{"formula": "galena (PbS)", "sg": "Fm-3m", "case": "at 3 GPa", "xc": "r2SCAN", "computed smallest direct gap [eV]": 0.520, "measured": "PbS (rocksalt, Fm-3m) at ambient pressure: smallest direct gap 0.41 eV (300 K)"}